ZnInGaO<sub>4</sub> [R3m], Na substituting for In (Na<sub>In</sub>), ordered model, q = -2
functional: DFT-PBEsol
remark: its small supercell probably lowers the symmetry
d_Na–O (6 nearest O): 2.34 angstrom
Na–O bond-stretching force constant (6 nearest O neighbours): 1.1 eV/Å²

gas-phase ion-pair formation e⁻ + Ti(OtBu)3 → Ti(OtBu)2⁺ + OtBu⁻ + e⁻
functional: ωB97M-V//ωB97X-D3(BJ)
remark: not checked against measurements
thermochemical onset at 0 K: 9.03 eV

a single Cu adatom at a close-packed step of Mo(110)
functional: transition-state theory on RPBE with r2SCAN+rVV10's prefactor
remark: the same calculation in r2SCAN+rVV10 missed its lab check on barriers
Γ<sub>hop</sub> per path on the terrace at 25 °C: 4.2e+08 s⁻¹
Γ<sub>hop</sub> per path on the terrace at 100 °C: 2e+09 s⁻¹
Γ<sub>hop</sub> per path on the terrace at 250 °C: 1.2e+10 s⁻¹
Γ<sub>hop</sub> per path on the terrace at 400 °C: 3.2e+10 s⁻¹

hydroxylated monoclinic HfO<sub>2</sub>(-111) with terminal and bridging OH densities of 2.3 and 2.3 nm⁻² respectively, band of the skeletal bend at Hf bonded to F and six O (mixed with the skeletal bend at W bonded to five F and two O; Hf-O stretch of OH bonded to two Hf; the 3rd highest in wavenumber of 4 such; 2 modes per cell) at the reacting site after the step O-H* + WF6 → O-WF5* + HF, in-plane cell area of 1.3 nm²
functional: rev-vdW-DF2
remark: not checked against measurements; the product may have lower forms; less sure, as it couples to atoms that were held
out-of-plane IR intensity per cell: 36 km/mol

HfZrO4 [Pc], Pt on Hf's site, net spin 0 μB at charge -2 and 1 μB at charge -3, in a metastable form at charge -2
functional: HISS + one-dimensional multiphonon theory with HSE06 coupling
remark: it has rearranged away from the named sites; one charge is never the lowest (negative U); other routes probably dominate; such values missed their lab check badly, and real capture can be far faster
direct non-radiative multiphonon capture cross-section for electrons at room temperature, defect initially in charge state -2: 1.3e-19 cm²

second transition state in the aqueous cleavage of the Si-Si bond of Si(SiH3)(OH)2-SiH3 (a cluster model of silicon) by HF with HCl, 3 further explicit waters, etchant at 1 mol/L, its parts already together, associative path; at this point: Si-Si breaks and 2 H transfers
functional: ωB97M-V/SMD//B3LYP-D4
Wiberg bond index of the Si–Si bond to the leaving group: 0.07
IAO net charge q(Si) of the central atom: 1.55 e
IAO-derived partial atomic charge on the Si being displaced: -0.28 e

CsCl-type NiAl Σ5(310)[001] STGB decorated with F interstitials, boundary loaded with 1.29 solute atoms per nm²
functional: RPBE
remark: not checked against measurements
E<sub>seg</sub> (best site, relative to the matching site in bulk NiAl, negative if bound): -2.04 eV

alpha-quartz SiO<sub>2</sub> [P3<sub>2</sub>21], Au at an interstitial site (Au<sub>i</sub>), ground-state structure at each charge state q
functional: DFT-HSE06
remark: not checked against measurements
trap level E<sub>t</sub> − E<sub>v</sub> (2+/1+): 0.60 eV

one Pt atom on free-standing monolayer 1T-ZrS2 with two S vacancies, one in each face and as close as they can be
functional: rev-vdW-DF2 on r2SCAN+rVV10 geometries
remark: not checked against measurements; the empty opening is metastable; assumes that the spin changes freely; leaving the opening costs more
energy barrier for passing through the monolayer from the landing site: 1.14 eV

clean (100) surface of tungsten, one impact of a neutral 8 eV He atom, incidence along the surface normal, impact parameter 0.90 Å with respect to first-layer W and 1.31 Å with respect to W at 1.5 Å depth, surface temperature 0 K, depth counted downward from the top host atom
functional: r2SCAN molecular dynamics
remark: one trajectory, not a mean
ΔE<sub>pot</sub>(t = 0.7 fs): 0.04 eV
ΔE<sub>pot</sub>(t = 4 fs): 0.14 eV
ΔE<sub>pot</sub>(t = 7.3 fs): 0.38 eV
ΔE<sub>pot</sub>(t = 10.8 fs): 1.34 eV
ΔE<sub>pot</sub>(t = 14.7 fs): 5.79 eV
ΔE<sub>pot</sub>(t = 15.5 fs): 5.42 eV

Hf in place of one Co atom 4.1 Å below the Al/Co-terminated CoAl(110) surface
functional: rev-vdW-DF2
h_Hf above the clean-surface top atomic plane: -3.98 angstrom
off-centre displacement of the hafnium atom: 0.16 angstrom
shortest Hf–Al distance: 2.62 angstrom
shortest Hf–Co distance: 2.66 angstrom
Hf Bader charge: 0.79 e
largest shift in a host atom's position: 0.34 angstrom

gaseous GaMe2(SH), name: dimethyl(sulfanyl)gallium
functional: ωB97M-V//ωB97X-D3(BJ)
energy of the relaxed cation relative to the cation at the neutral geometry: -0.60 eV